compound; space group; system; functional; remark; result; expt.
Sc4In3Se; Cmmm, #65; -; DFT (r2SCAN); -; "crystal density 5.230 g/cm³; ⟨dNN⟩ 2.806 Å; lattice parameter a 9.362 Å; lattice parameter b 11.58 Å; cell length c 3.534 Å; Se-site bond length averaged over the 6 nearest neighbours 2.712 Å"; -
ordered Zr2AgZn0.75Hg0.25; Immm, #71; -; DFT (PBEsol); -; "crystal density 8.624 g/cm³; ⟨dNN⟩ 2.941 Å; lattice parameter a 6.006 Å; lattice parameter b 8.372 Å; cell length c 11.93 Å; Ag-site bond length averaged over the 12 nearest neighbours 2.982 Å"; -
CTe2; Cmce; -; HSE06+D3; -; "crystal density 3.958 g/cm³; ⟨dNN⟩ 1.899 Å; lattice parameter a 7.355 Å; lattice parameter b 6.453 Å; cell length c 9.449 Å; d_avg (Te site to first-shell neighbours) 1.899 Å"; -
ordered NbReSe2.5Te1.5; P3m1, #156; -; rev-vdW-DF2; -; "crystal density 8.076 g/cm³; ⟨dNN⟩ 2.628 Å; lattice parameter a 3.500 Å; cell length c 25.90 Å; Nb-site bond length averaged over the 6 nearest neighbours 2.654 Å"; -
Ge5MgSe4Te2; Pmm2, #25; -; DFT (r2SCAN); -; "crystal density 5.449 g/cm³; ⟨dNN⟩ 2.776 Å; lattice parameter a 3.699 Å; lattice parameter b 11.97 Å; cell length c 6.597 Å; Mg-site bond length averaged over the 6 nearest neighbours 2.929 Å"; -
Y3NbO7; Pnma, #62; -; DFT (PBEsol); -; "crystal density 5.477 g/cm³; ⟨dNN⟩ 2.082 Å; lattice parameter a 7.346 Å; lattice parameter b 10.47 Å; cell length c 7.435 Å; d_avg (Y site to first-shell neighbours) 2.327 Å"; -
TaGe; F-43m, #216; -; DFT (r2SCAN); -; "crystal density 8.570 g/cm³; ⟨dNN⟩ 2.518 Å; lattice parameter a 5.814 Å; smallest separation between any tantalum atom and another atom 2.518 Å"; -
InGaAlP3; I4mm, #107; -; DFT (r2SCAN); -; "crystal density 4.369 g/cm³; ⟨dNN⟩ 2.433 Å; lattice parameter a 3.525 Å; cell length c 18.63 Å; P-site bond length averaged over the 5 nearest neighbours 2.554 Å"; -
AuPd2InSn4; P-3m1, #164; -; DFT (r2SCAN); -; "crystal density 9.139 g/cm³; ⟨dNN⟩ 2.755 Å; lattice parameter a 4.357 Å; cell length c 11.04 Å; Pd-site bond length averaged over the 8 nearest neighbours 2.769 Å"; -
LiBi4Sb3O14; C2/c, #15; -; DFT (r2SCAN); -; "crystal density 8.039 g/cm³; ⟨dNN⟩ 2.025 Å; lattice parameter a 13.02 Å; lattice parameter b 7.564 Å; cell length c 12.26 Å; lattice angle β of the conventional cell 101.4 °"; -
InGa2BAs4; P-4m2, #115; -; DFT (r2SCAN); -; "crystal density 5.421 g/cm³; ⟨dNN⟩ 2.372 Å; lattice parameter a 3.894 Å; cell length c 11.41 Å; As-site bond length averaged over the 4 nearest neighbours 2.419 Å"; -
Ag2CdSnSTe3; Cc, #9; -; hybrid DFT (HSE06); -; "crystal density 5.665 g/cm³; ⟨dNN⟩ 2.620 Å; lattice parameter a 12.43 Å; lattice parameter b 9.059 Å; cell length c 8.971 Å; lattice angle β of the conventional cell 91.03 °"; -
TaV3O8; R-3, #148; -; DFT (r2SCAN); -; "crystal density 6.712 g/cm³; ⟨dNN⟩ 1.968 Å; lattice parameter a 6.869 Å; cell length c 8.386 Å; V-site bond length averaged over the 6 nearest neighbours 1.975 Å"; -
Ni3Sb; P63/mmc; -; DFT (r2SCAN); -; "crystal density 9.844 g/cm³; ⟨dNN⟩ 2.565 Å; lattice parameter a 5.231 Å; cell length c 4.240 Å; Sb-site bond length averaged over the 12 nearest neighbours 2.621 Å"; -
PdPb3P4; I-42m, #121; -; DFT (r2SCAN); -; "crystal density 6.628 g/cm³; ⟨dNN⟩ 2.462 Å; lattice parameter a 5.970 Å; cell length c 11.98 Å; Pb-site bond length averaged over the 4 nearest neighbours 2.686 Å"; -
Zn2GaSn; Pmma, #51; -; DFT (PBEsol); -; "crystal density 7.218 g/cm³; ⟨dNN⟩ 2.778 Å; lattice parameter a 4.233 Å; lattice parameter b 4.182 Å; cell length c 8.296 Å; Sn-site bond length averaged over the 12 nearest neighbours 3.085 Å"; -
ε-cobalt monosilicide; -; -; DFT (r2SCAN); -; "crystal density 6.864 g/cm³; ⟨dNN⟩ 2.293 Å; lattice parameter a 4.383 Å; Co-site bond length averaged over the 13 nearest neighbours 2.509 Å"; density 6.56 g/cm³ (300 K), a = 4.447 Å (FeSi type (B20), X-ray diffraction)
K3AlF6; Fm-3m; -1% biaxial strain in the (001) plane; hybrid DFT (HSE06); -; "crystal density 2.721 g/cm³; ⟨dNN⟩ 2.120 Å; shortest F–X distance (X in the first shell) 1.805 Å; maximum first-shell bond length around fluorine 1.818 Å; relative change in the (001) interplanar spacing 0.349 %"; -
MoOs3; Pmmn; -; DFT (r2SCAN); -; "crystal density 19.25 g/cm³; ⟨dNN⟩ 2.695 Å; lattice parameter a 4.366 Å; lattice parameter b 5.508 Å; cell length c 4.783 Å; Mo-site bond length averaged over the 12 nearest neighbours 2.732 Å"; -
LaPtInO6; P312, #149; -; DFT (r2SCAN); -; "crystal density 7.019 g/cm³; lattice parameter a 5.435 Å; cell length c 5.038 Å; In-site bond length averaged over the 6 nearest neighbours 2.164 Å"; -
KMoOsO6; P-31c; -; DFT (r2SCAN); -; "crystal density 5.031 g/cm³; ⟨dNN⟩ 2.024 Å; lattice parameter a 5.241 Å; cell length c 11.69 Å"; -
ZnCd2Sn3O6; P4mm, #99; -; r2SCAN+rVV10; -; "crystal density 6.203 g/cm³; ⟨dNN⟩ 2.164 Å; lattice parameter a 3.938 Å; cell length c 12.81 Å; Zn-site bond length averaged over the 4 nearest neighbours 1.981 Å"; -
Sc3Tl; Pm-3m, #221; -; DFT (PBEsol); -; "crystal density 6.328 g/cm³; ⟨dNN⟩ 3.157 Å; lattice parameter a 4.465 Å; Tl-site bond length averaged over the 12 nearest neighbours 3.157 Å"; -
WPt4S7Se3; P3m1, #156; -; r2SCAN+rVV10; -; "crystal density 8.013 g/cm³; ⟨dNN⟩ 2.424 Å; lattice parameter a 3.544 Å; cell length c 27.16 Å; W-site bond length averaged over the 6 nearest neighbours 2.521 Å"; -
Ta2Cu; Fmmm, #69; -; DFT (r2SCAN); -; "crystal density 14.72 g/cm³; ⟨dNN⟩ 2.697 Å; lattice parameter a 3.600 Å; lattice parameter b 4.230 Å; cell length c 12.61 Å; Cu-site bond length averaged over the 12 nearest neighbours 2.797 Å"; -
Mo3CAs; Cmcm; -; DFT (r2SCAN); -; "crystal density 9.124 g/cm³; ⟨dNN⟩ 2.192 Å; lattice parameter a 3.133 Å; lattice parameter b 10.94 Å; cell length c 7.964 Å; Mo-site bond length averaged over the 2 nearest neighbours 2.100 Å"; -
Ca2NiO4; I4/mmm, #139; spins alternating (110) planes; DFT (r2SCAN); -; "crystal density 4.237 g/cm³; ⟨dNN⟩ 1.987 Å"; -
K3AsP2; C2/c, #15; -; DFT (r2SCAN); -; "crystal density 2.129 g/cm³; ⟨dNN⟩ 2.746 Å; lattice parameter a 9.730 Å; lattice parameter b 9.757 Å; cell length c 9.029 Å; lattice angle β of the conventional cell 112.3 °"; -
NaSnH; P21/m, #11; -; DFT (PBEsol); -; "crystal density 3.784 g/cm³; ⟨dNN⟩ 2.040 Å; lattice parameter a 4.862 Å; lattice parameter b 4.541 Å; cell length c 6.034 Å; lattice angle β of the conventional cell 109.9 °"; -
cadmium gallium telluride; P-42m, #111; -; DFT (r2SCAN); -; "crystal density 5.516 g/cm³; ⟨dNN⟩ 2.682 Å; lattice parameter a 6.004 Å; cell length c 6.366 Å; Cd-site bond length averaged over the 4 nearest neighbours 2.818 Å"; CdGa2Te4 (I-4): density 5.771 g/cm³ (X-ray diffraction)
InCuFe2Te4; I-42m, #121; -; DFT (PBEsol); -; "crystal density 6.111 g/cm³; ⟨dNN⟩ 2.574 Å; lattice parameter a 6.044 Å; cell length c 11.91 Å; Te-site bond length averaged over the 4 nearest neighbours 2.611 Å"; -
ordered Hf0.5Ti0.5Br3; Fm-3m, #225; -; DFT (r2SCAN); not the ground state; "crystal density 4.058 g/cm³; ⟨dNN⟩ 2.601 Å; lattice parameter a 10.49 Å; Br-site bond length averaged over the 2 nearest neighbours 2.623 Å"; -